Computed values

Compound & Symmetry & Case & Functional & Remark & Result \\
\hline
SrCaBr2 & #166 & +3% uniaxial strain along [1-100] & HSE06 & without LO-TO splitting & highest Γ-point phonon frequency 143 cm⁻¹ \\
Al5Sn & Cmmm & - & PET-OMAD-S (machine-learned potential) & - & formation energy 0.1 eV per atom \\
rhombohedral BaTiO3 & - & +2.4% biaxial strain in the (0001) plane, other dimensions held & PBEsol+U & doubtful & energy difference ΔE with respect to the unstrained lattice 17.07 meV atom⁻¹; mean biaxial stress (tension positive) 8.619 GPa \\
MgPt2Cd & I4/mmm & - & PBEsol & - & lowest Γ-point phonon frequency excluding acoustic modes (imaginary reported as negative) 105.3 cm⁻¹ \\
SiGe & #38 & +1.5% shear strain between [100] and [001] & HSE06 & - & mean NN distance 2.390 angstrom; d_min(Si–first shell) 2.378 angstrom; longest Si–X distance (X = first-shell neighbor) 2.413 angstrom \\
In2Te & #63 & -2% biaxial strain in the (100) plane & optB88-vdW & - & average DOS within approximately ±0.2 eV of the Fermi level 0.395 states/eV per atom \\
Ca2Ta2O7 & #227 & - & GAM & without LO-TO splitting & highest Γ-point phonon frequency 854 cm⁻¹ \\
Ag2ZnSiSSe3 & Cm & -2.4% biaxial strain in the (100) plane, other dimensions held & r2SCAN+D3(BJ) & - & theoretical min. direct gap 1.377 eV \\
RuPSe & P21/c & - & PET-OMAD-S (machine-learned potential) & - & formation energy -0.5 eV per atom \\
CaIrNiSi2 & I-4m2 & - & LDA & - & formation energy -0.8 eV per atom \\
CsMgSb & #129 & - & PBEsol & - & theoretical min. direct gap 0.837 eV \\
CdZn2S2Te & #44 & on the lattice of MgZn2S2Te & HSE06 & - & theoretical band gap 1.6 eV \\